DFT results

* Ru(EtCp)2 adsorbed on hydroxylated α-Al2O3(0001), with 15.3 bridging OH per nm², intact molecule, surface coverage 0.73 nm^-2: HSE06-D3//r²SCAN+rVV10 (remark: not checked against measurements) binding energy to the surface (negative if bound) -1.15 eV
* ethanethiol adsorbed on clean InP(110), intact molecule, surface coverage 0.68 nm^-2: r²SCAN+rVV10 (remark: this method missed its lab check) binding energy to the surface (negative if bound) -1.06 eV
* HI adsorbed on bare Rh(111), coverage 1.01 per nm², intact: vdW-DF2 (remark: the same calculation in r2SCAN+rVV10 missed its lab check; at best metastable, as a reacted form is lower in r2SCAN+rVV10) binding energy to the surface (negative if bound) -0.44 eV
* InMe2Cl adsorbed on α-cristobalite SiO2(101) with 4.9 single silanols per nm², coverage 0.61 per nm², intact: HSE06-D3//r²SCAN+rVV10 (remark: the same calculation in r2SCAN+rVV10 missed its lab check; counts from the monomer, though the vapour can be largely dimers) binding energy to the surface (negative if bound) -1.28 eV
* InMe3 adsorbed on Si0.5Ge0.5(100), with OH on each dimer's Si and H on its Ge, on alternate sides of the row, intact molecule, surface coverage 0.82 nm^-2: RPBE-D3//r²SCAN+rVV10 (remark: not checked against measurements; one random arrangement of the alloy; at best metastable, as a reacted form is lower in r2SCAN+rVV10) binding energy to the surface (negative if bound) -0.84 eV
* F₂ on hydroxylated monoclinic HfO₂(1̄11) with 2.3 terminal and 2.3 bridging OH per nm², intact molecule, surface coverage 0.76 nm^-2: HSE06-D3//r²SCAN+rVV10 (remark: not checked against measurements; at best metastable, as a reacted form is lower in r2SCAN+rVV10) binding energy to the surface (negative if bound) 0.01 eV
* EtNH2 adsorbed on Si(100)-(2×1), with one Cl on each dimer atom, intact molecule, surface coverage 0.85 nm^-2: HSE06-D3//r²SCAN+rVV10 (remark: not checked against measurements) binding energy to the surface (negative if bound) -0.49 eV
* AlMe2Cl adsorbed on 4H-SiC(0001), with one OH on each top Si atom, intact molecule, surface coverage 1.02 nm^-2: CCSD(T)-corrected RPA+rSE//r²SCAN+rVV10 (remark: not checked against measurements; an idealized termination; counts from the monomer, though the vapour can be largely dimers) binding energy to the surface (negative if bound) -0.90 eV
* bis(hexafluoroacetylacetonato)palladium adsorbed on bare Cu(111), coverage 0.67 per nm², intact: r²SCAN+rVV10 (remark: this method missed its lab check) binding energy to the surface (negative if bound) -2.08 eV
* hexafluoroacetylacetone (enol) adsorbed on hydroxylated wurtzite ZnO(10-10), with 3.0 terminal OH, 3.0 bridging OH and 3.0 H2O per nm², intact molecule, surface coverage 0.75 nm^-2: HSE06-D3//r²SCAN+rVV10 (remark: not checked against measurements; at best metastable, as a reacted form is lower in r2SCAN+rVV10) binding energy to the surface (negative if bound) -0.54 eV
* H₂O adsorbed on β-Si₃N₄(0001) carrying 6.0 F atoms and 6.0 NH groups per square nanometre, intact molecule, surface coverage 0.67 nm^-2: CCSD(T)-corrected RPA+rSE//r²SCAN+rVV10 (remark: not checked against measurements) binding energy to the surface (negative if bound) -0.39 eV
* Al/Rh-terminated RhAl(110) with adsorbed Rh(CH₂CHCH₂)₃: rev-vdW-DF2 (remark: this method missed its lab check) ΔE_ads (negative for stable adsorption) -0.80 eV, formation energy relative to Rh(s), CH₄(g) and H₂(g) 9.64 eV
* atomic H adsorbed on chlorinated rutile TiO2(110), with 2.6 terminal Cl and 2.6 bridging Cl per nm², coverage of 0.87 × 10¹⁴ cm⁻²: HSE06-D3//r²SCAN+rVV10 (remark: not checked against measurements; a self-trapped state could be lower; the gap nearly closes, so it's sensitive to the cell and method; depends on the slab's thickness) binding energy to the surface (negative if bound) -2.63 eV, binding energy relative to ½ H₂ (negative = more stable than ½ H₂) -0.36 eV
* hexafluoroacetylacetone (enol) adsorbed on TiN(111), with a full layer of O in the places of the next N, and H on one O in three, intact molecule, surface coverage 1.08 nm^-2: r²SCAN+rVV10 (remark: not checked against measurements; an idealized termination; a bond of the surface opens) binding energy to the surface (negative if bound) -1.33 eV
* SiCl₃I on the Ru/Si-terminated CsCl-type RuSi(110) surface: rev-vdW-DF2 (remark: this method missed its lab check) ΔE_ads (negative for stable adsorption) -0.74 eV, ΔE_form (ref. HCl(g), SiH₄(g), HI(g), H₂(g)) -3.74 eV
* N₂H₄ on Ru(0001) with preadsorbed ethylbenzene (1.3 molecules/nm²), 1.59 nm² cell, PhEt: ethylbenzene: rev-vdW-DF2 (remark: this method missed its lab check on clean surfaces) ΔE_ads (negative for stable adsorption) -1.34 eV
* Al(N(CH₃)₂)2Cl on Al/Ir-terminated IrAl(110): r²SCAN+rVV10//rev-vdW-DF2 (remark: the same calculation in rev-vdW-DF2 missed its lab check) ΔE_ads (negative for stable adsorption) -3.19 eV, energy of formation from Al(s), CH₄(g), NH₃(g), HCl(g) and H₂(g) -0.55 eV
* HF adsorbed on the clean Pt(111) surface, intact molecule, surface coverage 0.94 nm^-2: vdW-DF2 (remark: the same calculation in r2SCAN+rVV10 missed its lab check) binding energy to the surface (negative if bound) -0.16 eV
* WCl₆ adsorbed on monolayer MoS₂ (freestanding), intact molecule, surface coverage 0.72 nm^-2: ωB97M-V//r²SCAN+rVV10 (remark: not checked against measurements) binding energy to the surface (negative if bound) -0.59 eV
* Mo(N(CH3)2)4 adsorbed on Mo(110) precovered with 9.1 C per nm², 1.75 nm² surface supercell: rev-vdW-DF2 (remark: this method missed its lab check on clean surfaces; the surface itself rearranges; the layer rearranges into a lower form than its reference; it may split as it lands; the layer has a lower arrangement that the search missed; may include a further rebuilding of the surface) ΔE_ads (negative for stable adsorption) -4.66 eV
* Si₂H₆ on Ge(100)-(2×1) with each dimer atom capped by a single H, intact molecule, surface coverage 0.78 nm^-2: HSE06-D3//r²SCAN+rVV10 (remark: not checked against measurements) binding energy to the surface (negative if bound) -0.56 eV
* SiCl3CH2CHCH2 adsorbed on Ni-terminated δ-Ni2Si(100) (axes b < a < c): optB88-vdW//rev-vdW-DF2 (remark: the same calculation in rev-vdW-DF2 missed its lab check) ΔE_ads (negative for stable adsorption) -1.76 eV, ΔE_form (ref. CH₄(g), SiH₄(g), HCl(g), H₂(g)) -1.45 eV
* Si3H8 adsorbed on Si-terminated tetragonal WSi2(112) precovered with 9.6 Si per nm², 1.24 nm² cell: r²SCAN+rVV10//rev-vdW-DF2 (remark: the same calculation in rev-vdW-DF2 missed its lab check on clean surfaces) ΔE_ads (negative for stable adsorption) -0.74 eV, adsorption energy penalty vs. the clean surface (positive = weaker binding) -0.22 eV
* SiH₂Cl₂ on Ni/Si-terminated NiSi(111) in the presence of preadsorbed silicon (2.6 × 10¹⁴ atoms/cm²), 1.16 nm² surface supercell: RPBE//rev-vdW-DF2 (remark: the same calculation in rev-vdW-DF2 missed its lab check on clean surfaces) ΔE_ads (negative for stable adsorption) 0.21 eV, adsorption energy penalty vs. the clean surface (positive = weaker binding) 0.01 eV
* HCl adsorbed on fluorinated monoclinic ZrO2(-111), with 18.0 F per nm², coverage 0.75 per nm², intact: r²SCAN+rVV10 (remark: not checked against measurements; the surface is metastable, as it has a lower form; a bond of the surface opens) binding energy to the surface (negative if bound) -0.39 eV
* ZnEt2 adsorbed on bare bixbyite Y2O3(111), intact molecule, surface coverage 0.52 nm^-2: RPBE-D3//r²SCAN+rVV10 (remark: not checked against measurements) binding energy to the surface (negative if bound) -1.37 eV
* C₂H₄ on Si-terminated C54-TiSi₂(111): r²SCAN+rVV10//rev-vdW-DF2 (remark: the same calculation in rev-vdW-DF2 missed its lab check) ΔE_ads (negative for stable adsorption) -1.00 eV, E_f (vs. CH₄(g), H₂(g)) 1.62 eV
* CH₄* on tetragonal MoSi₂(110) (Mo/Si termination): RPBE//rev-vdW-DF2 (remark: the same calculation in rev-vdW-DF2 missed its lab check) ΔE_ads (negative for stable adsorption) 0.14 eV
* AlI₃ on Al/Ni-terminated NiAl(110) at an initial Al adatom coverage of 12.8 × 10¹⁴ cm⁻², 0.94 nm² surface supercell: rev-vdW-DF2 (remark: this method missed its lab check on clean surfaces) ΔE_ads (negative for stable adsorption) -1.89 eV